First-principles data

Calculations on WYN3 (#63) with PET-OMAD-S+D3(BJ) (machine-learned potential) yield an E_f of -1.15 eV atom⁻¹.